AlN, complex of a substitutional scandium impurity at the aluminum site and a substitutional magnesium impurity at the aluminum site, charge 0, spin 1/2, about Cs symmetry, nucleus: N with 4 Al at 1.89 Å, 2.9 Å from the atom with the most spin, mean of 2 alike by r²SCAN on HSE06 geometries => quadrupole coupling eQVzz/h of ¹⁴N 0.35 MHz, net spin on the atom (in its Voronoi cell) 0.058 electrons
a 3-atom Ir cluster on bare monoclinic WO3(001), lowest form found, unreacted with the surface by r²SCAN+rVV10 (remark: this method missed its lab check; an atom lies within the surface) => binding energy per atom against isolated adatoms (positive if bound) 0.73 eV, energy to detach one atom as an isolated adatom 1.51 eV